Computed values

crystal & space group & case & method & HSE06 absorption coefficient at 248 nm [per μm] & HSE06 high-frequency dielectric constant in the independent-particle approximation \\
\hline
CoOs2P6 & P-1 & wavelength: 248 & HSE06 with independent particles & 126.91 & 14.48 \\